Calculated properties

Within PBEsol on HSE06 geometries, the Al<sub>Ga</sub>–V<sub>Ga</sub> complex in alpha-GaN (charge -2, spin 1/2, about C1 symmetry, nucleus: Ga with 4 N at 1.92 to 1.96 Å, 1.92 Å from the atom with the most spin) (remark: the isotropic part lacks core polarization) is found to have an isotropic ⁶⁹Ga hyperfine coupling a of -77.0 MHz and an axial ⁶⁹Ga hyperfine coupling b (A∥ = a + 2b) of 1.13 MHz.

A Ni<sub>Ga</sub> center in beta-Ga<sub>2</sub>O<sub>3</sub> (C2/m) (charge -1, spin 1, on the Ga site with 6 O at a mean 2.00 Å, about Cs symmetry, nucleus: Ga with 6 O at 1.95 to 2.09 Å, 3.06 Å from the atom with the most spin, mean of 2 alike) was studied in r2SCAN on HSE06 geometries (remark: the isotropic part lacks core polarization; in a test radical the isotropic part was over 25% off the all-electron value), where its isotropic ⁶⁹Ga hyperfine coupling a equals -7.70 MHz and its axial ⁶⁹Ga hyperfine coupling b (A∥ = a + 2b) equals 0.48 MHz.

Within r2SCAN on HSE06 geometries, Sn on Ga's site next to a vacancy of Ga in InGaZnO4 (P2/m) (Ga and Zn ordered in rows, charge -1, spin 1/2, about C1 symmetry, nucleus: Ga with 5 O at 1.85 to 2.21 Å, 1.88 Å from the atom with the most spin) (remark: this charge is never the stable one; the isotropic part lacks core polarization; in a test radical the isotropic part was over 25% off the all-electron value) is found to have an isotropic ⁶⁹Ga hyperfine coupling a of -86.7 MHz and an axial ⁶⁹Ga hyperfine coupling b (A∥ = a + 2b) of -0.93 MHz.